Computed values

CuO (copper(II) oxide) in P4_2/mmc, (1 0 1) slab, film 7.6 angstroms in thickness by PBEsol => work function 5.43 eV [experiment: CuO (C2/c): work function = 5.34 eV (photoelectric threshold of semiconductor, surface possibly not fully clean)]
LaBC in I4mm, neutral B vacancy, 24-atom cell, from the pure elements by PBEsol => defect formation energy 0.52 eV
(11-20) In4GaSb5 surface in R3m, film 4.6 angstroms in thickness by PBE => electron affinity 3.79 eV
PbSn4Te5 in I4/mmm, (110) surface, 6.4 Å film by PET-MAD-S 1.6 (machine-learned potential) => surface energy 0.15 J/m²
ZrTiSi4 in Amm2 by PBEsol => density of states within about 0.4 eV of the Fermi level 0.278 states/eV per atom
(1 1 0) chalcopyrite ZGP surface, film 7.8 angstroms in thickness by HSE06 => calculated band gap 1.38 eV [experiment: bulk ZnGeP2 (chalcopyrite, I-42d): band gap = 2.2 eV (298 K)]
(11-20) Ba2HF3 surface in R3m, film 4.4 angstroms in thickness by PBEsol => surface energy 0.39 J/m²
ZrSiS in P4/nmm, (100) surface, 3.5 Å film by r2SCAN => mean distance to the nearest neighbour 2.436 Å, distance between the film's outermost nuclei 3.049 Å, shortest distance between two atoms 2.300 Å
InAl2N3 in Cm by PBEsol => volume 12.0 Å³ per atom
Sr3ZrHfSnO9 in Amm2 by PBEsol => density 6.400 g/cm³, mean distance to the nearest neighbour 2.204 Å, lattice constant a 4.110 Å, lattice constant b 5.786 Å, lattice constant c 17.36 Å, mean distance from Sn to its 6 nearest neighbours 2.040 Å
InAlS3 in P63/mmc, Sn substituting for In, 12.5% Sn by HSE06 => calculated gap between filled and empty levels 0.000 eV
Ga2TeS in Pmn2_1 by PBE => highest zone-centre vibration of the computed cell 335.3 cm⁻¹
kyanite (Al2SiO5) in P-1, Mg substituting for Al (site 2 of 4), 1 in every 8 substituted by r2SCAN => lattice constant a 5.618 Å, lattice constant b 7.156 Å, lattice constant c 7.899 Å, mean distance from the doped site to its 6 nearest neighbours 2.025 Å, change in volume per atom 1.831 %
Sn3Ge4Si3 in R3m, neutral vacant Ge site (next to 3 Ge and 1 Sn), 30 atoms/cell by PBEsol => mean outward shift of the defect site's first shell of neighbours -0.349 Å, largest shift of a host atom 0.770 Å
Ge5SiN8 in I-4, Bi substituting for Ge (site 2 of 2), 1 in every 10 substituted by PBE => lattice constant a 6.920 Å, lattice constant c 6.988 Å, mean distance from the doped site to its 4 nearest neighbours 2.167 Å, change in volume per atom 4.847 %
Ga4Sb3P in P-43m by PBEsol => density of states within about 0.4 eV of the Fermi level 0.040 states/eV per atom, highest zone-centre vibration of the computed cell 306.6 cm⁻¹, energy of mixing from GaSb and GaP in the F-43m structure 48.41 meV/atom